First-principles data

wurtzite GaN with Sc on 50% of the cation sites, (0001) film at 0% biaxial strain, one quasi-random Ga24Sc24N48 cell, uniform polarization reversal through the layered hexagonal structure by HSE06 on r2SCAN+rVV10 geometries -> computed electronic band gap (at the transition state) 2.54 eV
Be-doped rock-salt MgO (8 Be replacing Mg in 16 formula units), one quasi-random cell, stress-free, space group P1 by r2SCAN+rVV10 (remark: not checked against measurements; the rock-salt cell is probably only metastable) -> computed electronic band gap 5.17 eV
gadolinium-doped Hf0.5Zr0.5O2 in the polar Pca2_1 phase, Gd on 6.25% of cation sites with compensating V_O on 1.56% of O sites, clamped to the polar phase's (111) plane at -1% biaxial strain, in its own lowest orientation, one quasi-random Hf15Zr15Gd2O63 cell by PBEsol (remark: not checked against measurements; 4f levels left out) -> computed electronic band gap (counting any defect levels) 3.35 eV
Dy-substituted GaN in the layered hexagonal phase, kept flat, with Dy at 25% cation-site occupancy, stress-free, one quasi-random Ga36Dy12N48 cell by HSE06 on r2SCAN+rVV10 geometries (remark: this method missed its lab check; 4f levels left out) -> computed electronic band gap (counting any defect levels) 2.17 eV
Zn-Si codoped zincblende AlN with 12.5% and 12.5% of the cations replaced, respectively, stress-free, one quasi-random Al36Zn6Si6N48 cell by HSE06 on r2SCAN+rVV10 geometries (remark: this method missed its lab check) -> computed electronic band gap (counting any defect levels) 3.53 eV
o-HfO2 (Pca2₁, polar), (001) film at -3% biaxial strain by G0W0@r2SCAN on r2SCAN+rVV10 geometries (remark: not checked against measurements) -> computed electronic band gap 6.49 eV
wurtzite AlN:B with 8.33% cation substitution and B columns running along the c axis, stress-free, Al44B4N48 cell, lowest unconstrained path found for polarization reversal in 48 formula units by HSE06 on r2SCAN+rVV10 geometries -> computed electronic band gap (at the transition state) 5.32 eV
SrZrO3 (perovskite), (110) film at 0% biaxial strain, space group P-1 by LDA (remark: not checked against measurements) -> computed electronic band gap 3.79 eV